Simulation summary

compound & space group & theory & real permittivity ε′ at 633 nm & imaginary relative permittivity (2nk) at 633 nm \\
\hline
InRh3Y4 & P4/mmm & r2SCAN meta-GGA & -1.5 & 8.2 \\
AlGaCu2Ca & P4/nmm & r2SCAN meta-GGA & -17 & 13 \\
Al6Ga2Pt & Immm & r2SCAN meta-GGA & 22 & 21 \\
Ta3AlN & Cmcm & r2SCAN meta-GGA & 1.9 & 25 \\
Sc5Ge3 & P63/mcm & r2SCAN meta-GGA & 5.1 & 20 \\
Rh5TiZr4 & P4/mmm & r2SCAN meta-GGA & -1.6 & 15 \\
La3Zn3Al2 & Cmcm & r2SCAN meta-GGA & -3.0 & 26 \\
V2HfH4 & I41/a & r2SCAN meta-GGA & 0.81 & 26 \\
Al2Sr3Si4 & C2/m & r2SCAN meta-GGA & 15 & 17 \\
Zn2LaBaSi2 & P-3m1 & r2SCAN meta-GGA & 2.4 & 17 \\
GaInIrSr & R3m & r2SCAN meta-GGA & -7.0 & 14 \\
Sn2PTe & R-3m & r²SCAN+rVV10 & -22 & 51 \\